First-principles data

Calculations on cyclo[C(CH2)CHCHCHCH]* + O* → cyclo[C(CH)CHCHCHCH]* + OH* on Rh(111) with RPBE//rev-vdW-DF2 yield an activation barrier from the separately adsorbed reactants of 1.72 eV. With rev-vdW-DF2, we obtain for the reaction Mo((CH3)3CN)2(N(CH3)2)2(NH2)* + H* → Mo((CH3)3CN)2(N(CH3)2)(NH2)* + HN(CH3)2* on Mo/N-terminated β-Mo2N(001) (remark: this method missed its lab check) an activation barrier from the separately adsorbed reactants of 1.23 eV. With rev-vdW-DF2, we obtain for the surface step N2H4* + F* → NH2NH* + HF* on an Mo(110) slab carrying 10.7 preadsorbed F atoms per nm² (lateral cell area: 1.12 nm²) (remark: this method missed its lab check on clean surfaces' barriers; the layer rearranges into a higher form than its reference, and a lower one may exist; the layer has a lower arrangement that the search missed) an activation barrier from the separately adsorbed reactants of 1.29 eV. With optB88-vdW//rev-vdW-DF2, we obtain for the reaction CH3CHC(O)CHCHCHCH* + O* → CH2CHC(O)CHCHCHCH* + OH* on Ni(111) (remark: the same calculation in rev-vdW-DF2 missed its lab check; close to its periodic image, so may depend on the cell's size) an activation barrier from the separately adsorbed reactants of 1.17 eV. Calculations on the reaction CH2CH* + O* → C2H2* + OH* on the Ir(111) surface with RPBE//rev-vdW-DF2 yield an activation barrier from the separately adsorbed reactants of 1.30 eV. Calculations on the reaction CH3CN* + O* → CH2CN* + OH* on the Cu(111) surface with r²SCAN+rVV10//rev-vdW-DF2 (remark: the same calculation in rev-vdW-DF2 missed its lab check; a lower minimum lies just before the saddle) yield an activation barrier from the separately adsorbed reactants of 0.22 eV. Calculations on the reaction Sc(C2H5)Cp2* + H* → ScCp2* + C2H6* on Al/Sc-terminated Al3Sc(111) with rev-vdW-DF2 (remark: this method missed its lab check) yield an activation barrier from the separately adsorbed reactants of 0.99 eV. With optB88-vdW//rev-vdW-DF2, we obtain for the Rh(CH2CHCH2)2* + H* → Rh(CH2CHCH2)* + CH3CHCH2* step on the (110) surface of RhAl with mixed Al/Rh termination (remark: the same calculation in rev-vdW-DF2 missed its lab check) an activation barrier from the separately adsorbed reactants of 0.73 eV. Calculations on the reaction of adsorbed NH with adsorbed O to give adsorbed OH and adsorbed N on the Al-terminated (100) surface of RuAl with optB88-vdW//rev-vdW-DF2 (remark: the same calculation in rev-vdW-DF2 missed its lab check; a lower minimum lies just before the saddle) yield an activation barrier from the separately adsorbed reactants of 0.72 eV. With rev-vdW-DF2, we obtain for the reaction WCl5* + Al* → WCl4* + AlCl* on the W(110) surface (remark: this method missed its lab check; only an estimate, as no saddle converged) an activation barrier from the separately adsorbed reactants of 0.06 eV. Calculations on the elementary step H2O(ads) + I(ads) → HI(ads) + OH(ads) on θ-CuAl2(001) with Al termination with r²SCAN+rVV10//rev-vdW-DF2 (remark: the same calculation in rev-vdW-DF2 missed its lab check) yield an activation barrier from the separately adsorbed reactants of 0.76 eV. Calculations on the reaction Ta(N(CH3)2)(NH)* + H* → Ta(NH)* + HN(CH3)2* on N-terminated ε-TaN(10-11) with rev-vdW-DF2 (remark: this method missed its lab check; the saddle is only one stage's, and another may be higher; DFT didn't follow the whole path) yield an activation barrier from the separately adsorbed reactants of 2.09 eV.